{"compound": "Zr4AuSnC2", "space_group": "P-6m2", "system": "neutral Sn vacancy defect, 32-atom cell", "method": "r2SCAN+SOC", "N(E) within ~0.4 eV of EF [states/eV per atom]": 0.603}
{"compound": "ScV2Ga4", "space_group": "I4/mmm", "system": "(101) surface, 16.0 Å film", "method": "r²SCAN", "N(E) within ~0.2 eV of EF [states/eV per atom]": 0.638}